Calculated properties

Si dangling bond (backed by three O) with added H near the interface of SiO2 on Si(001) under 1.5% biaxial tension, at a depth of 3.6 Å in amorphous SiO<sub>2</sub> from interface 2; HSE (remark: one site in one model; a lower structure may be missing; this method missed its lab check); binding energy E<sub>b</sub> referenced to an isolated H atom, positive for a bound state, with the defect charge unchanged at 0: 4.22 eV; binding energy relative to an isolated H atom with the Fermi level at the Si valence band maximum (positive = bound): 4.22 eV; binding energy E<sub>b</sub> with respect to a free H atom (E<sub>F</sub> at Si mid-gap, E<sub>b</sub> > 0 if bound): 4.22 eV; energy gained on binding a free hydrogen atom when the Fermi level lies at the conduction band minimum of silicon: 4.22 eV
Ga dangling bond with three N back-bonds plus an added H atom near the interface between Si<sub>3</sub>N<sub>4</sub> and the polar faces of GaN, depth 0.6 Å in the GaN, Ga-polar (0001) face against Si<sub>3</sub>N<sub>4</sub>, interface 1; HSE (remark: one site in one model; a lower structure may be missing; not checked against measurements); energy released on binding a free H atom with the Fermi level in the middle of the GaN band gap: 2.44 eV
N vacancy with added H near the interface of Si<sub>3</sub>N<sub>4</sub> on the polar faces of Al<sub>0.25</sub>Ga<sub>0.75</sub>N, in Al<sub>0.25</sub>Ga<sub>0.75</sub>N, 1.4 Å from the metal-polar Al<sub>0.25</sub>Ga<sub>0.75</sub>N(0001)/Si<sub>3</sub>N<sub>4</sub> interface (no. 1); HISS (remark: one site in one model; the passivant doesn't stay bonded at the defect; its depth differs with its charge; not checked against measurements); binding energy E<sub>b</sub> referenced to an isolated H atom, positive for a bound state, with the defect charge unchanged at +3: 3.55 eV; binding energy E<sub>b</sub> referenced to an isolated H atom, positive for a bound state, with the defect charge unchanged at +2: 4.09 eV; binding energy E<sub>b</sub> referenced to an isolated H atom, positive for a bound state, with the defect charge unchanged at +1: 1.79 eV; binding energy of H in the p-type limit (E<sub>F</sub> at the Al<sub>0.25</sub>Ga<sub>0.75</sub>N VBM, free-atom reference, positive if bound): 4.44 eV; energy released on binding a free H atom with the Fermi level in the middle of the Al<sub>0.25</sub>Ga<sub>0.75</sub>N band gap: 2.78 eV
near-interfacial N_Si defect with H incorporated in Si<sub>3</sub>N<sub>4</sub>-on-Si(001), 2.1 Å on the silicon side of interface no. 1; HSE (remark: one site in one model; includes a wider rearrangement of the stack; not checked against measurements); binding energy E<sub>b</sub> referenced to an isolated H atom, positive for a bound state, with the defect charge unchanged at +1: 2.19 eV; binding energy E<sub>b</sub> referenced to an isolated H atom, positive for a bound state, with the defect charge unchanged at 0: 3.52 eV; binding energy E<sub>b</sub> referenced to an isolated H atom, positive for a bound state, with the defect charge unchanged at -2: 2.17 eV; binding energy relative to an isolated H atom with the Fermi level at the Si valence band maximum (positive = bound): 2.93 eV; binding energy E<sub>b</sub> with respect to a free H atom (E<sub>F</sub> at Si mid-gap, E<sub>b</sub> > 0 if bound): 3.49 eV; energy gained on binding a free hydrogen atom when the Fermi level lies at the conduction band minimum of silicon: 3.30 eV
V_O+H near the 4H-SiC(0001)/Al<sub>2</sub>O<sub>3</sub> interface, 0.8 Å into the a-Al<sub>2</sub>O<sub>3</sub> from interface 1, (0001) Si face of 4H-SiC in contact with Al<sub>2</sub>O<sub>3</sub>; HSE (remark: one site in one model; includes a wider rearrangement of the stack; not checked against measurements); binding energy E<sub>b</sub> referenced to an isolated H atom, positive for a bound state, with the defect charge unchanged at 0: 1.51 eV; binding energy E<sub>b</sub> referenced to an isolated H atom, positive for a bound state, with the defect charge unchanged at -1: 3.87 eV; binding energy with respect to free atomic hydrogen for a mid-gap Fermi level in 4H-SiC (positive means favourable): 3.31 eV; binding energy relative to an isolated H atom with the Fermi level at the conduction band minimum of 4H-SiC (positive = bound): 2.38 eV
magnesium on the gallium site with added hydrogen near the interface of a-HfO<sub>2</sub> on a-InGaZnO<sub>4</sub>, at a depth of 3.1 Å in amorphous InGaZnO<sub>4</sub> from interface 1; r²SCAN (remark: one site in one model; not checked against measurements); binding energy E<sub>b</sub> referenced to an isolated H atom, positive for a bound state, with the defect charge unchanged at +1: 3.55 eV; binding energy E<sub>b</sub> referenced to an isolated H atom, positive for a bound state, with the defect charge unchanged at 0: 4.61 eV
carbon on the oxygen site with added hydrogen near the interface of a-Al<sub>2</sub>O<sub>3</sub> on a-In<sub>3</sub>GaZn<sub>2</sub>O<sub>8</sub>, at a depth of 2.3 Å in amorphous In<sub>3</sub>GaZn<sub>2</sub>O<sub>8</sub> from interface 1; HISS (remark: one site in one model; a nearby site is lower; a lower state of another sort isn't counted; includes a wider rearrangement of the stack; its depth differs with its charge; not checked against measurements); binding energy E<sub>b</sub> referenced to an isolated H atom, positive for a bound state, with the defect charge unchanged at +4: 1.17 eV
V_O–H complex near the a-ZrO<sub>2</sub>/a-Al<sub>2</sub>O<sub>3</sub> interface, at a depth of 0.6 Å in amorphous ZrO<sub>2</sub> from interface 1; HSE (remark: one site in one model; a lower structure may be missing; the passivant doesn't stay bonded at the defect; a nearby site is lower; a lower state of another sort isn't counted; includes a wider rearrangement of the stack; its depth differs with its charge; not checked against measurements); H binding energy with E<sub>F</sub> at the valence band edge of a-ZrO<sub>2</sub> (free-atom reference, positive = bound): 5.16 eV; E<sub>bind</sub> of H (isolated-atom reference, positive = stable against loss of the atom), E<sub>F</sub> at mid-gap of amorphous ZrO<sub>2</sub>: 2.63 eV
V_O–H complex near the a-HfO<sub>2</sub>/a-Al<sub>2</sub>O<sub>3</sub> interface, at a depth of 1.9 Å in amorphous Al<sub>2</sub>O<sub>3</sub> from interface 1; r²SCAN (remark: one site in one model; a lower structure may be missing; the passivant doesn't stay bonded at the defect; not checked against measurements); binding energy E<sub>b</sub> referenced to an isolated H atom, positive for a bound state, with the defect charge unchanged at +2: 0.93 eV; H binding energy with E<sub>F</sub> at the valence band edge of a-HfO<sub>2</sub> (free-atom reference, positive = bound): 4.72 eV
As on Ga's site with added H near the interface of Al2O3 on cation-terminated In0.5Ga0.5As(001), In<sub>0.5</sub>Ga<sub>0.5</sub>As side of interface 2 with Al<sub>2</sub>O<sub>3</sub> (lower In<sub>0.5</sub>Ga<sub>0.5</sub>As(001) face, cation-terminated), distance 9.3 Å; r²SCAN (remark: one site in one model; not checked against measurements); binding energy E<sub>b</sub> referenced to an isolated H atom, positive for a bound state, with the defect charge unchanged at 0: 1.91 eV
Si vacancy with added H near the interface of SiO<sub>2</sub> on the polar faces of 4H-SiC, 0.7 Å inside 4H-SiC from interface 1, SiO<sub>2</sub>/4H-SiC on the (0001) Si face; HSE (remark: one site in one model; the defect moves or rebonds away from this site; includes a wider rearrangement of the stack; not checked against measurements); binding energy E<sub>b</sub> referenced to an isolated H atom, positive for a bound state, with the defect charge unchanged at 0: 3.40 eV; binding energy with respect to free atomic hydrogen for a mid-gap Fermi level in 4H-SiC (positive means favourable): 2.74 eV
carbon on the oxygen site with added hydrogen near the interface of a-HfO<sub>2</sub> on a-InGa<sub>3</sub>Zn<sub>2</sub>O<sub>8</sub>, at a depth of 0.1 Å in amorphous HfO<sub>2</sub> from interface 1; r²SCAN (remark: one site in one model; includes a wider rearrangement of the stack; its depth differs with its charge; the passivant doesn't stay bonded at the defect; not checked against measurements); binding energy E<sub>b</sub> referenced to an isolated H atom, positive for a bound state, with the defect charge unchanged at +3: 3.27 eV
H-decorated V_O near the interface of amorphous Al<sub>2</sub>O<sub>3</sub> on SnO(001), at a depth of 1.1 Å in amorphous Al<sub>2</sub>O<sub>3</sub> from interface 1; HSE06+D3(BJ) (remark: one site in one model; a nearby site is lower; a lower state of another sort isn't counted; not checked against measurements); binding energy E<sub>b</sub> referenced to an isolated H atom, positive for a bound state, with the defect charge unchanged at +1: 4.02 eV; binding energy of H in the p-type limit (E<sub>F</sub> at the SnO VBM, free-atom reference, positive if bound): 3.31 eV; energy released on binding a free H atom with the Fermi level in the middle of the SnO band gap: 3.19 eV; binding energy relative to an isolated H atom with the Fermi level at the conduction band minimum of SnO (positive = bound): 3.07 eV
O vacancy with added H near the interface of orthorhombic HfO<sub>2</sub>(100) on amorphous SiO<sub>2</sub>, depth into orthorhombic HfO<sub>2</sub> from interface 1: 0.3 Å; HISS (remark: one site in one model; the passivant doesn't stay bonded at the defect; its depth differs with its charge; not checked against measurements); binding energy E<sub>b</sub> referenced to an isolated H atom, positive for a bound state, with the defect charge unchanged at +2: 0.85 eV; binding energy E<sub>b</sub> referenced to an isolated H atom, positive for a bound state, with the defect charge unchanged at 0: 1.64 eV; binding energy (positive if bound) relative to a free H atom (Fermi level at the VBM of orthorhombic HfO2): 6.54 eV; binding energy (positive if bound) relative to a free H atom (Fermi level at mid-gap of orthorhombic HfO2): 3.08 eV
H-decorated O vacancy near the Al<sub>2</sub>O<sub>3</sub> interface on the Ga-terminated GaAs(001) surface, 0.1 Å into the amorphous Al2O3 from interface 1, the upper cation-terminated (001) face of GaAs against Al2O3; HSE (remark: one site in one model; includes a wider rearrangement of the stack; a lower structure may be missing; its depth differs with its charge; not checked against measurements); binding energy of H in the p-type limit (E<sub>F</sub> at the GaAs VBM, free-atom reference, positive if bound): 2.64 eV; energy released on binding a free H atom with the Fermi level in the middle of the GaAs band gap: 2.01 eV
a C dangling bond (backed by three C) with added H near the interface of SiO2 on diamond(111), 0.9 Å into the diamond from interface 1; HSE (remark: one site in one model; a lower structure may be missing; not checked against measurements); binding energy E<sub>b</sub> referenced to an isolated H atom, positive for a bound state, with the defect charge unchanged at 0: 4.51 eV; binding energy (positive if bound) relative to a free H atom (Fermi level at the VBM of diamond): 4.51 eV; binding energy (positive if bound) relative to a free H atom (Fermi level at mid-gap of diamond): 4.51 eV; binding energy (positive if bound) relative to a free H atom (Fermi level at the CBM of diamond): 2.41 eV
Si on Ga's site with added H near the interface of Al2O3 on GaN(0001), depth 3.5 Å in the GaN, Ga-polar (0001) face against Al<sub>2</sub>O<sub>3</sub>, interface 1; HSE (remark: one site in one model; not checked against measurements); binding energy relative to an isolated H atom with the Fermi level at the conduction band minimum of GaN (positive = bound): 1.24 eV
near-interfacial P_Si defect with H incorporated in HfSiO<sub>4</sub>-on-Si(001), interface 1 (HfSiO<sub>4</sub> on the upper Si(001) face), 3.2 Å into the Si; HSE (remark: one site in one model; its depth differs with its charge; not checked against measurements); binding energy E<sub>b</sub> referenced to an isolated H atom, positive for a bound state, with the defect charge unchanged at +1: 1.34 eV; binding energy relative to an isolated H atom with the Fermi level at the Si valence band maximum (positive = bound): 2.48 eV; binding energy E<sub>b</sub> with respect to a free H atom (E<sub>F</sub> at Si mid-gap, E<sub>b</sub> > 0 if bound): 1.92 eV
Sn on Ga's site with added H near the interface of amorphous SiO2 on β-Ga2O3(-201), 2.6 Å from interface 1 on the β-Ga<sub>2</sub>O<sub>3</sub> side; HSE (remark: one site in one model; not checked against measurements); binding energy (positive if bound) relative to a free H atom (Fermi level at the VBM of β-Ga2O3): 5.06 eV; binding energy (positive if bound) relative to a free H atom (Fermi level at mid-gap of β-Ga2O3): 2.96 eV
C on O's site with added H near the interface of amorphous Al2O3 on amorphous InGa3Zn2O8, 1.0 Å into the amorphous InGa3Zn2O8 from interface 1; r²SCAN (remark: one site in one model; includes a wider rearrangement of the stack; the passivant doesn't stay bonded at the defect; its depth differs with its charge; not checked against measurements); binding energy E<sub>b</sub> referenced to an isolated H atom, positive for a bound state, with the defect charge unchanged at +2: 2.65 eV
C on O's site with added H near the interface of amorphous SiO2 on amorphous InGaZnO4 (model 2), 3.4 Å into the amorphous InGaZnO4 from interface 2; r²SCAN (remark: one site in one model; includes a wider rearrangement of the stack; not checked against measurements); binding energy E<sub>b</sub> referenced to an isolated H atom, positive for a bound state, with the defect charge unchanged at +3: 2.88 eV; binding energy E<sub>b</sub> referenced to an isolated H atom, positive for a bound state, with the defect charge unchanged at +2: 2.50 eV; binding energy E<sub>b</sub> referenced to an isolated H atom, positive for a bound state, with the defect charge unchanged at +1: 3.42 eV; binding energy E<sub>b</sub> referenced to an isolated H atom, positive for a bound state, with the defect charge unchanged at 0: 3.68 eV
O vacancy with added H near the interface of orthorhombic Hf<sub>0.5</sub>Zr<sub>0.5</sub>O<sub>2</sub>(100) on amorphous Al<sub>2</sub>O<sub>3</sub>, at a depth of 0.7 Å in amorphous Al<sub>2</sub>O<sub>3</sub> from interface 1; r²SCAN (remark: one site in one model; a lower structure may be missing; the passivant doesn't stay bonded at the defect; its depth differs with its charge; not checked against measurements); binding energy (positive if bound) relative to a free H atom (Fermi level at the VBM of orthorhombic Hf0.5Zr0.5O2): 4.18 eV
N on O's site with added H near the interface of amorphous Al2O3 on amorphous InGaZnO4, 6.5 Å into the amorphous InGaZnO4 from interface 1; r²SCAN (remark: one site in one model; includes a wider rearrangement of the stack; the passivant doesn't stay bonded at the defect; not checked against measurements); binding energy E<sub>b</sub> referenced to an isolated H atom, positive for a bound state, with the defect charge unchanged at +3: 3.07 eV; binding energy E<sub>b</sub> referenced to an isolated H atom, positive for a bound state, with the defect charge unchanged at +2: 2.85 eV
Si on Ga's site with added H near the interface of pseudomorphic Al0.25Ga0.75N on GaN(0001), depth 3.6 Å in the GaN, Ga-polar (0001) face against Al<sub>0.25</sub>Ga<sub>0.75</sub>N, interface 1; HISS (remark: one site in one model; the passivant doesn't stay bonded at the defect; not checked against measurements); binding energy E<sub>b</sub> referenced to an isolated H atom, positive for a bound state, with the defect charge unchanged at +1: -0.92 eV; binding energy of H in the p-type limit (E<sub>F</sub> at the GaN VBM, free-atom reference, positive if bound): 3.10 eV; energy released on binding a free H atom with the Fermi level in the middle of the GaN band gap: 1.08 eV